Computed values

bare (110) face of tungsten, Hf(NO3)4 adsorbed on a full inhibitor layer of acetic acid (bound by AcOH → C2H3O2* + ½ H2; 7.4 per nm²), lateral cell area 1.48 nm², under 10 Pa of gas by transition-state theory on r2SCAN+rVV10 (remark: not checked against measurements; the adsorbed precursor is ionized, so this holds only at about one per cell; with estimated vibrations) → log10 of the fractional coverage of physisorbed or chemisorbed intact molecules in equilibrium with the gas at 250 °C, not counting reactions -5.7
amorphous Si₃N₄ with surface densities of 4.3 NH₂ and 4.3 NH per nm², HfCl4 adsorbed on a full inhibitor layer of benzoic acid (bound by PhCOOH + NH2* → C7H5O2* + NH3; 4.3 per nm²), less one molecule per cell,, lateral cell area 1.16 nm², under 10 Pa of gas by transition-state theory on rev-vdW-DF2//r2SCAN+rVV10 (remark: not checked against measurements; one patch of a glass that a learned potential made; the slab has a lower form; with estimated vibrations) → log10 of the fractional coverage of physisorbed or chemisorbed intact molecules in equilibrium with the gas at 250 °C, not counting reactions -8.5
methylated a-SiO₂ representing SiOCH, with surface densities of 2.8 nm⁻² for Si-CH₃ and 1.4 nm⁻² for OH, bis(ethylcyclopentadienyl)ruthenium adsorbed on a full inhibitor layer of HCOOH (bound by HCOOH + OH* → CHO2* + H2O; 1.4 per nm²), less one molecule per cell,, lateral cell area 1.45 nm², under 10 Pa of gas by transition-state theory on ωB97M-V//r2SCAN+rVV10 (remark: not checked against measurements; one patch of a glass that a learned potential made; the slab may have a lower form; with estimated vibrations) → log10 of the fractional coverage of physisorbed or chemisorbed intact molecules in equilibrium with the gas at 250 °C, not counting reactions -8.1
pristine (100) surface of TiN, TiCl4 adsorbed on a full inhibitor layer of acetylacetone (enol) (bound by Hacac → C5H7O2* + ½ H2; 3.4 per nm²), less one molecule per cell,, lateral cell area 1.78 nm², under 10 Pa of gas by transition-state theory on optB88-vdW//r2SCAN+rVV10 (remark: not checked against measurements; it binds more strongly between the inhibitors; the adsorbed precursor is ionized, so this holds only at about one per cell; with estimated vibrations) → log10 of the fractional coverage of physisorbed or chemisorbed intact molecules in equilibrium with the gas at 250 °C, not counting reactions -3.8
amorphous Al₂O₃ with 7.2 OH per 100 Å² of surface, MoF6 adsorbed on a full inhibitor layer of butylphosphonic acid (bound by BuPO3H2 + OH* → PC4H10O3* + H2O; 5.4 per nm²), less one molecule per cell,, lateral cell area 1.11 nm², under 10 Pa of gas by transition-state theory on optB88-vdW//r2SCAN+rVV10 (remark: not checked against measurements; one patch of a glass that a learned potential made; the reference layer relaxed to a lower form; the slab has a lower form; with estimated vibrations) → log10 of the fractional coverage of physisorbed or chemisorbed intact molecules in equilibrium with the gas at 400 °C, not counting reactions -5.6
bare Cu(111), hydridodimethylaluminium adsorbed, 0.88 nm² cell, gas at 10 Pa by transition-state theory on rev-vdW-DF2//r2SCAN+rVV10 (remark: this method missed its lab check on desorption) → log10 of the fractional coverage of physisorbed or chemisorbed intact molecules in equilibrium with the gas at 250 °C, not counting reactions -0.2
bare Co(0001), MoO2Cl2 adsorbed on a full inhibitor layer of acetic acid (bound by AcOH → C2H3O2* + ½ H2; 6.8 per nm²), less one molecule per cell,, 1.47 nm² cell, gas at 10 Pa by transition-state theory on optB88-vdW//r2SCAN+rVV10 (remark: not checked against measurements; the inhibitors move aside, over an unknown barrier; with estimated vibrations) → log10 of the fractional coverage of physisorbed or chemisorbed intact molecules in equilibrium with the gas at 400 °C, not counting reactions -3.7
bare (0001) face of ruthenium, TiCl4 adsorbed on a full inhibitor layer of acetic acid (bound by AcOH → C2H3O2* + ½ H2; 7.6 per nm²), less one molecule per cell,, lateral cell area 1.57 nm², under 10 Pa of gas by transition-state theory on optB88-vdW//r2SCAN+rVV10 (remark: not checked against measurements; with estimated vibrations) → log10 of the fractional coverage of physisorbed or chemisorbed intact molecules in equilibrium with the gas at 250 °C, not counting reactions -6.0
amorphous TiO₂ with 4.1 OH groups per square nanometer and the Mo(CO)₅ adsorbate left when Mo(CO)₆ reacts and CO leaves, H2 adsorbed, lateral cell area 1.46 nm², under 10 Pa of gas by transition-state theory on optB88-vdW//r2SCAN+rVV10 (remark: not checked against measurements; one patch of a glass that a learned potential made) → log10 of the fractional coverage of physisorbed or chemisorbed intact molecules in equilibrium with the gas at 250 °C, not counting reactions -7.3